Simulation summary

| Crystal | Space group | Method | Result |
|---|---|---|---|
| TaNa2CsP8 | P4/nnc | HSE06 | computed smallest direct gap 2.80 eV |
| SnMg2SiP4 | Pc | HSE06 | computed smallest direct gap 2.37 eV; computed energy gap including spin-orbit interaction 2.36 eV |
| Hf2O3S | P21/c | HSE06 | computed smallest direct gap 3.12 eV |
| FeBaSi3O9 | Cc | r2SCAN+U | computed smallest direct gap 0.66 eV |
| Sn6Cu3Ir8Zr7Sc3Li4Sb4 | Pm | r2SCAN | computed smallest direct gap 0.71 eV |
| Cu2KPSe4 | P213 | HSE06 | computed smallest direct gap 1.81 eV |
| Ag2Al2Te3S | C2 | HSE06 | computed smallest direct gap 2.16 eV; computed energy gap including spin-orbit interaction 2.03 eV |
| HfSnO4 | Pmma | HSE06 | computed smallest direct gap 3.13 eV; computed energy gap including spin-orbit interaction 3.14 eV |
| ordered MgTe0.25Se0.75 | Pmn21 | HSE06 | computed smallest direct gap 2.61 eV; computed energy gap including spin-orbit interaction 2.52 eV |
| KC3ON4H | C2/c | HSE06 | computed smallest direct gap 3.91 eV |
| SnPbP4N8 | Pc | HSE06 | computed smallest direct gap 3.90 eV; computed energy gap including spin-orbit interaction 3.40 eV |
| NbTaCs8As2S6 | R3 | HSE06+D3 | computed smallest direct gap 2.68 eV; computed energy gap including spin-orbit interaction 2.61 eV; crystallographic density Dx 4.21 g/cm³; signed distance to the hull of all other phases (positive above) 72 meV atom⁻¹ |